{"compound": "otherwise H-terminated Si(110)", "system": "band of the bend of SiH bonded to three Si (4 modes per cell) at the reacting site after the step Ga(CH3)3(g) → Ga(CH3)2* + CH3* (at two bonded surface atoms (bare Si and bare Si)), cell area 1.3 nm²", "method": "DFT-PBEsol", "remark": "the product may have lower forms", "harmonic freq. (intensity-weighted avg.) [1/cm]": 590}
{"compound": "clean (0001) surface of ruthenium", "system": "band of the rock of CH3 bonded to C (mixed with the wag of CH2 bonded to C and Zn; the 2nd highest in wavenumber of 4 such; one mode per cell) at the reacting site after the step ZnEt2 → ZnEt* + Et*, cell area 1.0 nm²", "method": "DFT-PBEsol", "remark": "such values missed their lab check in r2SCAN+rVV10; the product may have lower forms", "harmonic frequency [1/cm]": 1098}
{"compound": "hydroxylated monoclinic HfO2(-111), with 2.3 terminal OH and 2.3 bridging OH per nm²", "system": "band of the O-H stretch of hydrogen-bonded OH bonded to two Hf (one mode per cell) at the reacting site before the step O-H* + O-Hf(OH)3* → (O)2Hf(OH)2* + H2O (earlier: HfCl4 binds at O-H and loses Cl as HCl, then H2O replaces the grafted group's Cl with OH, releasing HCl (three times)), 1.3 nm² cell", "method": "r2SCAN+rVV10", "remark": "such values missed their lab check in r2SCAN+rVV10", "harmonic frequency [1/cm]": 3051, "harmonic frequency of the deuterated isotopologue (D replacing H) [1/cm]": 2226}
{"compound": "α-cristobalite SiO2(101) with a single-silanol density of 4.9 nm⁻²", "system": "band of the O-H stretch of weakly hydrogen-bonded OH bonded to Si (the higher in wavenumber of 2 such; one mode per cell) at the reacting site before the step O-H* + Ir(MeCp)(chd) → O-Ir(chd)* + MeCpH (chd = 1,3-cyclohexadiene), cell area 1.6 nm²", "method": "DFT-PBEsol", "remark": "such values missed their lab check in r2SCAN+rVV10", "harmonic frequency [1/cm]": 3589}
{"compound": "hydroxylated α-Al2O3(0001), with 15.3 bridging OH per nm²", "system": "band of the antisymmetric Al-O stretch of O bonded to three Al (one mode per cell) at the reacting site after the step O-SiMe3* + AlMe3 → O-AlMe2* + SiMe4 (earlier: SiMe3(NMe2) binds at O-H and loses NMe2 as HNMe2), 1.4 nm² cell", "method": "r2SCAN+rVV10", "remark": "such values missed their lab check in r2SCAN+rVV10; the product may have lower forms", "harmonic frequency [1/cm]": 787, "harmonic frequency of the deuterated isotopologue (D replacing H) [1/cm]": 789}
{"compound": "NH2/NH-terminated β-Si3N4(0001) (6.0 NH2 nm⁻², 6.0 NH nm⁻²)", "system": "band of the antisymmetric N-H stretch of hydrogen-bonded NH2 bonded to Si (mixed with the antisymmetric N-H stretch of weakly hydrogen-bonded NH2 bonded to Si; one mode per cell) at the reacting site after the step Ru(dmbd)(CO)3 → Ru(dmbd)(CO)2* + CO (dmbd = 2,3-dimethylbutadiene), cell area 1.5 nm²", "method": "rev-vdW-DF2", "remark": "such values missed their lab check in r2SCAN+rVV10; the product may have lower forms", "harmonic frequency [1/cm]": 3524}
{"compound": "amorphous InGaZnO4 surface model (OH coverage = 6.9 nm⁻²)", "system": "band of the bend of OH bonded to In and Zn (mixed with the Ga-O stretch of O bonded to Ga and Si; the lower in wavenumber of 2 such; one mode per cell) at the reacting site after the step O-H* + O-SiH2(NHtBu)* → (O)2SiH2* + tBuNH2 (earlier: SiH2(NHtBu)2 binds at O-H and loses NHtBu as tBuNH2), cell area 1.2 nm²", "method": "r2SCAN+rVV10", "remark": "such values missed their lab check in r2SCAN+rVV10; one small patch, and a learned potential made the glass; the product may have lower forms; less sure, as it couples to atoms that were held", "harmonic frequency [1/cm]": 536}
{"compound": "cubic Sc2O3", "system": "pair made of N replacing O and Al replacing Sc, charge +4, C1 symmetry, local vibrational mode: the 3rd highest of 6 found about its light atoms", "method": "PBEsol at r2SCAN's lattice", "remark": "its lab check passed, but had no case like this", "harmonic vibrational frequency [1/cm]": 805}